Simulation summary

Crystal	Case	Method	Remark	Result
non-crystalline In–Ga–Zn oxide with [In]:[Ga]:[Zn] = 2:1:2	O atom (bonded to 2 In and 1 Ga; to 2 In, 1 Ga and 1 Zn without the defect; 2.71 Å from the defect) at an O vacancy holding one H (charge -1; as H on metal; the missing O was bonded to 3 In and 1 Ga; nearest metals Ga at 1.6 Å, In at 2.2 Å, In at 2.4 Å, In at 2.5 Å and Ga at 3.4 Å)	HSE06 on r2SCAN geometries	such values missed their lab check; a learned potential made the glass; it may ionize in a larger cell; metals trap two of the electrons, and in HSE06 such forms are almost never as stable as charge +1; includes a lasting rearrangement of the glass	quadrupole coupling C_Q of ¹⁷O 3.92 MHz
cyclo[CH(SiCl<sub>2</sub>)CHCHCHCH]* + * → cyclo[CH(SiCl)CHCHCHCH]* + Cl* on NiSi(111) (Ni/Si-terminated)	-	RPBE//rev-vdW-DF2	the top lies below the separated reactants or products	activation barrier from the adsorbed reactant -0.08 eV
gas-phase dissociative electron attachment e⁻ + GeMe2F2 → GeMeF2⁻ + CH3	-	B2GP-PLYP-D3(BJ)//ωB97X-D3(BJ)	not checked against measurements	thermochemical threshold energy at 0 K 1.03 eV
amorphous In-Ga-Zn oxide (In:Ga:Zn = 1:1:4)	O atom (bonded to 4 Zn at 1.93 to 2.03 Å), defect-free, quenched sample 2	HSE06 on r2SCAN geometries	such values missed their lab check; a learned potential made the glass	quadrupole coupling C_Q of ¹⁷O 2.45 MHz
precomplex for the vapor-phase conversion of HfI<sub>4</sub> and Si(OH)(CH<sub>3</sub>)(OSiH<sub>3</sub>)<sub>2</sub> into Hf(OSi(CH<sub>3</sub>)(OSiH<sub>3</sub>)<sub>2</sub>)I3 and HI	singlet; second reactant: a molecular model of a silanol beside a methyl; surface modeled: a low-k organosilicate	r2SCAN-D4//ωB97X-D3(BJ)	not checked against measurements	enthalpy at 298 K relative to the separated reactants -63.8 kJ/mol
aqueous conversion of [Bi(C3H4N2)(H2O)7]³⁺ (square antiprismatic, singlet, ligand bound by 1 ring N, protonated at ring N) to [Bi(C3H4N2)(H2O)8]³⁺ (tricapped trigonal prismatic, singlet, ligand bound by 1 ring N, protonated at ring N)	balanced by liquid water; ligand, in any protonation state: pyrazole	ωB97M-V/SMD//B3LYP-D4 with 12 explicit outer waters and a learned potential's vibrations	not checked against measurements; unsure by about 10 kJ/mol	standard Gibbs energy change at 25 °C 27.0 kJ/mol
bare W(110)	reaction [C2H5S]* + MoCl5 → Cl* + [C2H5S]MoCl4 at a full inhibitor layer of ethanethiol (bound by EtSH → C2H5S* + ½ H2; 6.1 per nm²), 1.48 nm² cell, gas at 10 Pa	transition-state theory on optB88-vdW//r2SCAN+rVV10	not checked against measurements; each molecule is taken to wait as the bound ion; the adsorbed precursor is ionized, so this holds only at about one per cell; with estimated vibrations	log10 of the net rate per site in s⁻¹, ignoring competing reactions (250 °C) -10.9; log10 of the net rate per site in s⁻¹, ignoring competing reactions (400 °C) -8.0; log10 of the net rate per site in s⁻¹, ignoring competing reactions (550 °C) -6.8
amorphous MoO3 with 4.1 OH per nm² (a model of molybdenum's native oxide)	reaction OH* + H2 → H* + H2O, 1.46 nm² cell	optB88-vdW//r2SCAN+rVV10	not checked against measurements; one patch of a glass that a learned potential made	reaction energy (from the separated reactants to the adsorbed products) 1.09 eV